{"formula": "amorphous In-Ga-Zn oxide (In:Ga:Zn = 5:1:3)", "case": "In atom (bonded to 6 O; 3.36 Å from the defect) at interstitial H (charge -1; as H on metal; nearest metals In at 1.8 Å, In at 2.1 Å, Zn at 2.3 Å, In at 3.2 Å and In at 3.3 Å)", "xc": "LAK on r2SCAN geometries", "remark": "such values missed their lab check, which had only other elements; a learned potential made the glass; usually not the lowest form at this charge; includes a lasting rearrangement of the glass", "nuclear quadrupole interaction constant C_Q(¹¹⁵In) [MHz]": 277}
{"formula": "amorphous In-Ga-Zn oxide (In:Ga:Zn = 3:1:1)", "case": "In atom (bonded to 6 O; 3.67 Å from the defect) at an O vacancy holding one H (charge -1; as H on metal; the missing O was bonded to 3 In and 1 Ga; nearest metals Ga at 1.7 Å, In at 2.4 Å, In at 2.6 Å, In at 2.9 Å and In at 3.4 Å)", "xc": "HSE06 on r2SCAN geometries", "remark": "such values missed their lab check, which had only other elements; a learned potential made the glass; it may ionize in a larger cell; metals trap two of the electrons, and in HSE06 such forms are almost never as stable as charge +1; includes a lasting rearrangement of the glass", "nuclear quadrupole interaction constant C_Q(¹¹⁵In) [MHz]": 163}
{"formula": "a-In–Ga–Zn–O with cation ratio In:Ga:Zn = 2:1:2", "case": "In atom (bonded to 6 O at 2.09 to 2.63 Å), defect-free, quenched sample 2", "xc": "HSE06 on r2SCAN geometries", "remark": "such values missed their lab check, which had only other elements; a learned potential made the glass", "nuclear quadrupole interaction constant C_Q(¹¹⁵In) [MHz]": -286}
{"formula": "a-In–Ga–Zn–O with cation ratio In:Ga:Zn = 2:2:1", "case": "In atom (bonded to 5 O and 1 H; to 6 O without the defect; 1.98 Å from the defect) at interstitial H (charge -1; as H on metal; nearest metals In at 1.9 Å, In at 2.0 Å, Ga at 2.8 Å, Ga at 3.0 Å and In at 3.3 Å)", "xc": "DFT-r2SCAN", "remark": "such values missed their lab check, which had only other elements; a learned potential made the glass; usually not the lowest form at this charge", "nuclear quadrupole interaction constant C_Q(¹¹⁵In) [MHz]": 253, "EFG asymmetry parameter η": 0.71}